[PBEsol+DMFT] PtCoNi2Si2 [P4mm]: largest lasting magnetic moment of any d shell in the paramagnetic regime = 0.386 μB, largest equal-time local magnetic moment of any d shell = 1.409 μB, quasiparticle mass renormalisation = 1.528
[r²SCAN] SrPt4Ga2Al [R-3m], Ca_Sr center, substitution level 1/4: cell parameter a = 4.281 angstrom, cell parameter along the c axis = 27.21 angstrom, mean dopant–neighbour distance over the 14 closest atoms = 3.399 angstrom, per-atom volume change ΔV/V_0 = -1.154 %